First-principles data

Q: What does DFT-HSE06 give for Br2CsI(10-10) surface [R-3m] (11.1 Å slab)?
A: The calculated band gap is 2.99 eV.